PBEsol0 predicts that MgZn$_{3}$Se$_{2}$Te$_{2}$ in P3m1 ((0001)-plane biaxial strain: -2.4%) has a computed minimum direct band gap of 2.161 eV.
MACE-MPA-0 (machine-learned potential) predicts that MgLaPt in P4/nmm has a G$_{Hill}$ of 19.94 GPa, a Young's modulus (Voigt–Reuss–Hill average) of 53.80 GPa, a C$_{11}$ of 82.08 GPa, a C$_{12}$ of 61.18 GPa, a C$_{13}$ of 49.87 GPa and a C$_{33}$ of 62.97 GPa.